Computed values

DFT-LDA gives a neutral indium-on-potassium antisite (In(K)) in InNaK2As2 (C2/c) (periodic cell with 24 atoms) a calculated largest gap near E_F of 0.722 eV and a calculated HOMO-LUMO gap of 0.722 eV. HSE gives a potassium atom occupying a radium lattice site (K(Ra)) in OsYRa2O6 (Fm-3m) (sublattice concentration 1/8) (remark: not the ground state) a calculated largest gap near E_F of 1.328 eV, a calculated HOMO-LUMO gap of 0.000 eV, a net spin magnetic moment per cell of 11 Bohr magnetons and a maximum site-projected spin moment of 2.006 Bohr magnetons. HSE predicts that a niobium atom occupying a vanadium lattice site (Nb(V)) (site 1 of 2) in barium metavanadate (C222) (sublattice concentration 1/6) has a calculated largest gap near E_F of 4.499 eV and a calculated HOMO-LUMO gap of 4.499 eV. GW (G0W0@PBEsol) predicts that open-framework elemental silicon (Si24) (Cmcm) has a calculated largest gap near E_F of 0.793 eV and a calculated HOMO-LUMO gap of 0.793 eV. Experimentally, it has a band gap of 1.3 eV (open-framework Si24, quasidirect). rev-vdW-DF2 gives Sn6SiO8 (F-43m) a calculated largest gap near E_F of 1.537 eV and a calculated HOMO-LUMO gap of 1.537 eV. RS-DDH gives Al3InPAs3 (R3m) a calculated largest gap near E_F of 2.120 eV and a calculated HOMO-LUMO gap of 2.120 eV. HSE predicts that a titanium atom occupying a lanthanum lattice site (Ti(La)) in FeLa2NaO6 (R-3) (sublattice concentration 1/6) (remark: doubtful) has a calculated largest gap near E_F of 2.019 eV. MS-B86bl predicts that Te substituting for P (site 3 of 7) in Ga6AlP7 (R3m) (1 in 21) has a calculated largest gap near E_F of 1.663 eV and a calculated HOMO-LUMO gap of 0.000 eV.